| Formula | Case | Theory | Remark | E(+5/+4) − EV, with EV of amorphous In2O3 [eV] |
|---|---|---|---|---|
| near-interface N_O in an a-HfO2/a-In2O3 stack | z = 0.6 Å into amorphous In2O3, with z = 0 at interface 1 | TASK | one site in one model; a metastable level in HSE06; the glass itself may hold the carrier; includes a wider rearrangement of the stack; an unsure charge correction; the same calculation in HSE06 missed its lab check | 1.56 |